- NiLuO₃ in No. 74: r2SCAN+U average QTAIM atomic volume of Lu 11.8 Å^3, average QTAIM atomic volume of Ni 7.2 Å^3, average QTAIM atomic volume of O 11.0 Å^3
- In₃PtSr in No. 107: r²SCAN average QTAIM atomic volume of Sr 20.7 Å^3, average QTAIM atomic volume of Pt 30.0 Å^3, average QTAIM atomic volume of In 25.9 Å^3